Simulation summary

| compound | symmetry | system | method | remark | result |
|---|---|---|---|---|---|
| Cu<sub>3</sub>PSe<sub>4</sub> | P-43m, #215 | Se<sub>P</sub><sup>0</sup> defect, 32 atoms per supercell, pure elements as reference | OFR2 | doubtful: it includes the strain energy of another functional's geometry | formation energy E<sub>f</sub> 0.56 eV |
| MgNi3 | C2/m | Cd substituting for Mg (20-fold site), 1 in 9 | r2SCAN meta-GGA | - | DOS within ~0.4 eV of E<sub>F</sub> 0.938 states/eV per atom; degree of spin polarisation around E<sub>F</sub> -49.60 %; net magnetic moment of the simulation cell (spin only) 12.13 μB; maximum atom-resolved spin moment 0.537 μB |